Computed values

[r2SCAN+rVV10 on r2SCAN geometries] α-cristobalite SiO2(101) at a coverage of 4.9 F/nm², one impact of a neutral 25 eV Ar atom, incident along the normal, on a line that passes 0.67 Å from F 0.9 Å above the top and 1.21 Å from Si 0.6 Å below the top, slab at 0 K (remark: not checked against measurements; one trajectory, not a mean): lasting change in total energy on going from the undisturbed target and free incident particle to the relaxed target plus any departed particles at rest = 3.25 eV
[r2SCAN+rVV10 on r2SCAN geometries] clean Si0.5Ge0.5(100)-p(2×2) surface with buckled dimers, one impact of a neutral 50 eV Ar atom, incident at 55° from the normal, on a line that passes 0.66 Å from Si 3.0 Å below the top and 1.91 Å from Si 1.8 Å below the top, slab at 0 K (remark: not checked against measurements; not converged with the k-mesh; one trajectory, not a mean): lasting change in total energy on going from the undisturbed target and free incident particle to the relaxed target plus any departed particles at rest = 8.27 eV
[r2SCAN+rVV10 on r2SCAN geometries] bare amorphous Al2O3, one impact of a neutral 50 eV Ar atom, incident along the normal, aimed at a point 0.1 Å from the highest Al atom, on a line that passes 0.10 Å from Al 0.5 Å below the top and 1.69 Å from O at the top, slab at 0 K (remark: not checked against measurements; one trajectory, not a mean; a learned potential made the glass; too near zero to tell its sign): lasting change in total energy on going from the undisturbed target and free incident particle to the relaxed target plus any departed particles at rest = 0.09 eV
[DFT (r2SCAN)] clean Cu(111), one impact of a neutral 50 eV Ar atom, incident at 30° from the normal, on a line that passes 0.53 Å from Cu at the top and 1.92 Å from Cu at the top, slab at 0 K (remark: not checked against measurements; one trajectory, not a mean): lasting change in total energy on going from the undisturbed target and free incident particle to the relaxed target plus any departed particles at rest = 1.83 eV
[RPBE on r2SCAN geometries] GaN(0001) with 0.75 ML Cl (three per four top-layer Ga atoms), one impact of a neutral 25 eV Ar atom, incident along the normal, aimed at a point 0.1 Å from the highest atom, which is Cl, on a line that passes 0.13 Å from Cl 2.1 Å above the top and 0.40 Å from Ga at the top, slab at 0 K (remark: not checked against measurements; one trajectory, not a mean; too near zero to tell its sign): lasting change in total energy on going from the undisturbed target and free incident particle to the relaxed target plus any departed particles at rest = -0.03 eV
[PBEsol on r2SCAN geometries] pristine monoclinic HfO2(-111), one impact of a neutral 25 eV Br atom, incident along the normal, on a line that passes 0.80 Å from O 1.2 Å below the top and 1.59 Å from Hf 1.2 Å below the top, slab at 0 K (remark: not checked against measurements; one trajectory, not a mean): lasting energy change of the relaxed slab holding the Br and whatever left it, at rest, relative to the untouched slab and the free projectile = -1.04 eV
[RPBE on r2SCAN geometries] clean Ru(0001), one impact of a neutral 5 eV Cl atom, incident along the normal, on a line that passes 0.77 Å from Ru at the top and 1.30 Å from Ru 2.0 Å below the top, slab at 0 K (remark: not checked against measurements; one trajectory, not a mean): lasting energy change of the relaxed slab holding the Cl and whatever left it, at rest, relative to the untouched slab and the free projectile = -3.32 eV
[DFT (r2SCAN)] clean Mo(110), one impact of a neutral 50 eV Ar atom, incident along the normal, on a line that passes 0.87 Å from Mo at the top and 0.84 Å from Mo 2.1 Å below the top, slab at 0 K (remark: not checked against measurements; one trajectory, not a mean): lasting change in total energy on going from the undisturbed target and free incident particle to the relaxed target plus any departed particles at rest = 2.97 eV
[DFT (r2SCAN)] (2×1)-reconstructed silicon (100) surface with one hydrogen atom bonded to each dimer atom, one impact of a neutral 50 eV Ar atom, incident at 55° from the normal, on a line that passes 1.07 Å from H 1.4 Å above the top and 1.85 Å from Si at the top, slab at 0 K (remark: not checked against measurements; a longer run might end differently; one trajectory, not a mean): lasting change in total energy on going from the undisturbed target and free incident particle to the relaxed target plus any departed particles at rest = 10.05 eV
[DFT (r2SCAN)] β-Si3N4(0001) with 6.0 NH2 and 6.0 NH per nm², following addition of 5.3 HCl per nm², one impact of a neutral 50 eV Ar atom, incident along the normal, aimed at a point 0.1 Å from the highest Si atom, on a line that passes 1.22 Å from H 4.1 Å above the top and 0.33 Å from H 3.1 Å above the top, slab at 0 K (remark: not checked against measurements; a longer run might end differently; one trajectory, not a mean): lasting energy change of the relaxed slab holding the Ar and whatever left it, at rest, relative to the untouched slab and the free projectile = 1.01 eV
[PBEsol on r2SCAN geometries] bare W(100), one impact of a neutral 25 eV He atom, incident along the normal, on a line that passes 1.45 Å from W at the top and 1.35 Å from W 1.5 Å below the top, slab at 0 K (remark: not checked against measurements; a longer run might end differently; one trajectory, not a mean): lasting energy change of the relaxed slab holding the He and whatever left it, at rest, relative to the untouched slab and the free projectile = 5.69 eV
[DFT (r2SCAN)] initially bare TiN(100), after adding 8.4 O per nm², one impact of a neutral 25 eV Ar atom, incident along the normal, on a line that passes 1.91 Å from O 0.2 Å above the top and 0.89 Å from N 2.0 Å below the top, slab at 0 K (remark: not checked against measurements; one trajectory, not a mean): lasting change in total energy on going from the undisturbed target and free incident particle to the relaxed target plus any departed particles at rest = 3.19 eV